Ba2Zn(BO3)2 (space group C2/m) by r2SCAN => density-of-states mass of conduction electrons 0.51 m_0, effective density of states in the conduction band at room temperature 9.3e+18 cm⁻³, energy of the next conduction band above the lowest one 0.91 eV, hole effective mass m_p* 1.6 m_0, effective hole mass for density of states calculations 2.1 m_0, N_v at room temperature 7.7e+19 cm⁻³
Ag2Bi2O2SeS (space group P4mm) by r2SCAN => density-of-states mass of conduction electrons 0.25 m_0, effective density of states in the conduction band at room temperature 3.2e+18 cm⁻³, energy of the next conduction band above the lowest one 0.40 eV, hole effective mass m_p* 0.61 m_0, effective hole mass for density of states calculations 2.1 m_0, N_v at room temperature 7.6e+19 cm⁻³
Ir2S3 (space group R-3c) by r2SCAN => density-of-states mass of conduction electrons 5.1 m_0, effective density of states in the conduction band at room temperature 2.9e+20 cm⁻³, energy of the next conduction band above the lowest one 0.03 eV, hole effective mass m_p* 1.0 m_0, effective hole mass for density of states calculations 6.9 m_0, N_v at room temperature 4.6e+20 cm⁻³
Gd6PuO12 (gadolinium plutonium oxide) (space group R-3) by r2SCAN => density-of-states mass of conduction electrons 24 m_0, effective density of states in the conduction band at room temperature 2.9e+21 cm⁻³, energy distance to the next-lowest conduction band with the same spin orientation 0.01 eV, effective hole mass for density of states calculations 20 m_0, N_v at room temperature 2.2e+21 cm⁻³, ΔE to next VB (same spin) 0.45 eV